Computed values

At the r2SCAN level, Ag₁₅Ga₄In (P4/mmm) shows a distance between the nearest silver and gallium atoms of 2.88 Å and a distance between the nearest silver and indium atoms of 2.90 Å. At the r2SCAN level, Au₅Zn₆ (Immm) shows a distance between the nearest gold and zinc atoms of 2.62 Å. At the r2SCAN level, SrCrO4 (P21/c) shows a distance between the nearest chromium and oxygen atoms of 1.63 Å and a distance between the nearest strontium and oxygen atoms of 2.58 Å. According to r2SCAN+rVV10, C₂₄H₁₆HgMn₂N₄S₆Sb₂ (P-1) has a distance between the nearest hydrogen and carbon atoms of 1.08 Å, a distance between the nearest nitrogen and carbon atoms of 1.32 Å, a minimum C–C interatomic distance of 1.36 Å, a distance between the nearest nitrogen and manganese atoms of 2.23 Å, a distance between the nearest mercury and sulfur atoms of 2.37 Å and a distance between the nearest antimony and sulfur atoms of 2.39 Å. According to r2SCAN+U, Ba₁₀MnO₂₀Ru₄ (I4/mmm) has a distance between the nearest manganese and oxygen atoms of 1.98 Å, a distance between the nearest ruthenium and oxygen atoms of 1.98 Å and a distance between the nearest barium and oxygen atoms of 2.62 Å. According to r2SCAN+U, Na5Np3O12 (P-62m) has a distance between the nearest neptunium and oxygen atoms of 1.87 Å and a distance between the nearest sodium and oxygen atoms of 2.31 Å. According to r2SCAN, InNRuSr₂ (P4/mmm) has a distance between the nearest ruthenium and nitrogen atoms of 1.91 Å, a distance between the nearest strontium and nitrogen atoms of 2.74 Å and a distance between the nearest strontium and indium atoms of 3.34 Å. At the r2SCAN+U+rVV10 level, Cl₆CoCsLa (C2) shows a distance between the nearest cobalt and chlorine atoms of 2.47 Å, a distance between the nearest lanthanum and chlorine atoms of 2.78 Å and a distance between the nearest cesium and chlorine atoms of 3.42 Å. At the r2SCAN level, CdInO(AsO4) (C2/c) shows a distance between the nearest arsenic and oxygen atoms of 1.69 Å, a distance between the nearest indium and oxygen atoms of 2.02 Å and a distance between the nearest cadmium and oxygen atoms of 2.09 Å. According to r2SCAN, RaOsO3 (P63/mmc) has a distance between the nearest osmium and oxygen atoms of 2.02 Å and a distance between the nearest radium and oxygen atoms of 2.93 Å. At the r2SCAN+rVV10 level, K2PtTeSe (Imm2) shows a distance between the nearest platinum and selenium atoms of 2.52 Å, a distance between the nearest platinum and tellurium atoms of 2.62 Å and a distance between the nearest potassium and tellurium atoms of 3.37 Å. According to r2SCAN, N₂PdRhSr₂ (Pmmm) has a distance between the nearest rhodium and nitrogen atoms of 1.88 Å, a distance between the nearest palladium and nitrogen atoms of 1.94 Å and a distance between the nearest strontium and nitrogen atoms of 2.68 Å. According to r2SCAN, B₂CaLaNi₆Pt₂ (P6/mmm) has a distance between the nearest nickel and boron atoms of 2.00 Å, a distance between the nearest nickel and platinum atoms of 2.63 Å, a distance between the nearest calcium and nickel atoms of 2.90 Å and a distance between the nearest lanthanum and platinum atoms of 2.97 Å. According to r2SCAN+rVV10, BiCoLaSn₂ (P4/mmm) has a distance between the nearest cobalt and tin atoms of 2.47 Å, a distance between the nearest lanthanum and cobalt atoms of 2.57 Å and a distance between the nearest lanthanum and bismuth atoms of 3.50 Å. According to r2SCAN+U, B₂Ca₂CoO₆ (C2/m) has a distance between the nearest boron and oxygen atoms of 1.36 Å, a distance between the nearest cobalt and oxygen atoms of 2.09 Å and a distance between the nearest calcium and oxygen atoms of 2.44 Å. According to r2SCAN+rVV10, Na₃PaPb₂Te₆ (C2/m) has a distance between the nearest protactinium and tellurium atoms of 3.02 Å, a distance between the nearest sodium and tellurium atoms of 3.18 Å and a distance between the nearest lead and tellurium atoms of 3.21 Å. At the r2SCAN level, UCoAl4 (P-62m) shows a distance between the nearest cobalt and aluminum atoms of 2.33 Å and a distance between the nearest uranium and cobalt atoms of 2.77 Å. According to r2SCAN, YScZr2 (Amm2) has a minimum Zr–Zr interatomic distance of 2.85 Å, a distance between the nearest scandium and zirconium atoms of 3.17 Å and a distance between the nearest yttrium and zirconium atoms of 3.24 Å. At the r2SCAN level, Ge₂Pt₇Zr (I4/mmm) shows a distance between the nearest platinum and germanium atoms of 2.53 Å, a minimum Pt–Pt interatomic distance of 2.84 Å and a distance between the nearest zirconium and platinum atoms of 2.84 Å. At the r2SCAN level, Ce₂Cu₄LaSi₄ (Immm) shows a distance between the nearest copper and silicon atoms of 2.34 Å, a distance between the nearest cerium and copper atoms of 3.10 Å and a distance between the nearest lanthanum and copper atoms of 3.14 Å. According to r2SCAN, SrMg2PtSi (I4mm) has a distance between the nearest platinum and silicon atoms of 2.37 Å, a distance between the nearest magnesium and platinum atoms of 2.72 Å and a distance between the nearest strontium and silicon atoms of 3.34 Å. At the r2SCAN level, B₄Rh₅Ru (C2/m) shows a distance between the nearest rhodium and boron atoms of 2.06 Å and a distance between the nearest ruthenium and boron atoms of 2.19 Å. According to r2SCAN+rVV10, C26H18Br2Cl2CuN4O6S2 (P-1) has a distance between the nearest nitrogen and hydrogen atoms of 1.03 Å, a distance between the nearest hydrogen and carbon atoms of 1.08 Å, a distance between the nearest carbon and oxygen atoms of 1.29 Å, a distance between the nearest nitrogen and carbon atoms of 1.30 Å, a minimum C–C interatomic distance of 1.37 Å and a distance between the nearest oxygen and sulfur atoms of 1.43 Å. At the r2SCAN+rVV10 level, Bi₂CsKSn₂ (P3m1) shows a distance between the nearest tin and bismuth atoms of 2.99 Å, a distance between the nearest potassium and bismuth atoms of 3.59 Å and a distance between the nearest cesium and bismuth atoms of 3.84 Å. According to r2SCAN, Na₃PuS₄ (P2/c) has a distance between the nearest plutonium and sulfur atoms of 2.56 Å and a distance between the nearest sodium and sulfur atoms of 2.79 Å. At the r2SCAN level, Cu₆Ga₅Zr₃ (Immm) shows a distance between the nearest copper and gallium atoms of 2.38 Å and a distance between the nearest zirconium and copper atoms of 2.86 Å. At the r2SCAN+rVV10 level, KYSeS (R3m) shows a distance between the nearest yttrium and sulfur atoms of 2.77 Å, a distance between the nearest yttrium and selenium atoms of 2.86 Å and a distance between the nearest potassium and sulfur atoms of 3.19 Å. At the r2SCAN level, FSTb (P4/nmm) shows a distance between the nearest terbium and fluorine atoms of 2.44 Å and a distance between the nearest terbium and sulfur atoms of 2.82 Å. According to r2SCAN, La₈MgY₆ (R-3) has a distance between the nearest yttrium and magnesium atoms of 3.60 Å and a distance between the nearest lanthanum and yttrium atoms of 3.64 Å. At the r2SCAN level, NiPtZnZr (I-4m2) shows a distance between the nearest nickel and zinc atoms of 2.74 Å, a distance between the nearest zirconium and nickel atoms of 2.74 Å and a distance between the nearest zirconium and platinum atoms of 2.74 Å. According to r2SCAN+U, B₄CuO₁₀Y₂ (P2₁/c) has a distance between the nearest boron and oxygen atoms of 1.41 Å, a distance between the nearest copper and oxygen atoms of 1.94 Å and a distance between the nearest yttrium and oxygen atoms of 2.21 Å. According to r2SCAN+rVV10, C₁₇H₁₇ClN₂O₂ (Pc) has a distance between the nearest carbon and chlorine atoms of 1.74 Å.